Computed values

Calculations on a V_O–NH complex near the o-HfO2(100)/a-SiO2 interface (0.3 Å into the orthorhombic HfO2 from interface 1) with TASK (remark: one site in one model; shallow levels aren't counted; the passivant doesn't stay bonded at the defect; includes a wider rearrangement of the stack; its depth differs with its charge) yield a stable charge q for EF at the VBM of orthorhombic HfO2 of 3 e and a stable charge state with the Fermi level at the CBM of orthorhombic HfO2 of 0.00 e.